{"compound": "low-density amorphous InGaZnO₄ (5.24 g/cm³)", "system": "O atom (bonded to 4 In; 3.52 Å from the defect) at interstitial H (charge +1; as a hydroxyl; nearest metals Zn at 2.4 Å, Zn at 2.4 Å, In at 2.7 Å, In at 2.7 Å and In at 2.7 Å)", "method": "r2SCAN", "remark": "such values missed their lab check; a learned potential made the glass; the sign means little, as η is near 1", "C_Q(¹⁷O) [MHz]": 1.61, "electric-field-gradient (EFG) asymmetry η": 0.99}